Calculated properties

With r²SCAN, we obtain for Ca3BN4 in P4/mmm a magnetization M of 0.0 μB/atom. Calculations on Hg3(BF4)F in I-4 with optB86b-vdW yield a magnetization M of 0.0 μB/atom. With r²SCAN+rVV10, we obtain for Cs2LiAlCl6 in P-3m1 a magnetization M of 0.0 μB/atom. With r²SCAN, we obtain for Mn4AsP3 in Pm (remark: the magnetic order is undecided) a magnetization M of 0.0 μB/atom. With r²SCAN+U, we obtain for TlMnIO6 in P312 a magnetization M of 0.0 μB/atom. Calculations on HfCo3 in Pm-3m with r²SCAN yield a magnetization M of 0.7 μB/atom. In the lab, HfCo3 (C15, Fd-3m) shows a saturation moment per atom of 0.09 μB. With r²SCAN, we obtain for Fe2BeSi in P4/mmm a magnetization M of 0.0 μB/atom. Calculations on MgGa2S4 in R-3m with r²SCAN+rVV10 yield a magnetization M of 0.0 μB/atom.